First-principles data

[r2SCAN+rVV10] BaCdSb2 (P4/nmm): net magnetization = 0.00 μB/atom
[HSE06] orthorhombic ordered Ga0.5Al0.5Sb0.25As0.75 (Fmm2, no. 42): calculated minimum direct band gap = 1.49 eV, calculated energy gap including spin-orbit interaction = 1.22 eV
[rev-vdW-DF2] hexagonal NbHS2 (P6_3/mmc, no. 194): ΔEf = -0.93 eV/atom
[r²SCAN] Sm2LuV3O12 (I41/a): ΔEf = -3.25 eV/atom